At the LAK level, Sc2Se3 (Fddd, orthorhombic) (remark: doubtful: it includes the strain energy of another functional's geometry) shows a formation energy of -1.9 eV per atom.
According to r²SCAN, LaPdGeP (P4/nmm) has a formation energy of -1.1 eV per atom.
According to r²SCAN, Ta8Ni3Pt (P422, tetragonal) has a formation energy of -0.3 eV per atom.
At the GGA-PBEsol level, Ti6HfCN6 (R3m, rhombohedral) shows a formation energy of -1.8 eV per atom.
According to DFT-LDA, U2Ir2Sn (P4/mbm, tetragonal) (remark: doubtful: it includes the strain energy of another functional's geometry) has a formation energy of -0.4 eV per atom.
At the DFT-LDA level, Li2BaSiSTe2Se (Cm, monoclinic) shows a formation energy of -1.1 eV per atom.
According to GGA-PBEsol, La2YGa3N6 (C2) has a formation energy of -1.0 eV per atom.
According to BEEF-vdW, a two-dimensional structure of TaMo3S4Se4 (Pm, monoclinic) (thickness 1 layer) (remark: doubtful: it includes the strain energy of another functional's geometry) has a formation energy of -0.7 eV per atom.